DFT results

formula & system & method & remark & alloy formation energy referenced to the corresponding Bi4S3Se3 and Sb4S3Se3 sheets [meV/atom] \\
\hline
Bi3Sb5S6Se6 & ultrathin sheet & r2SCAN+rVV10 & doubtful: it includes the strain energy of another functional's geometry & -4.980 \\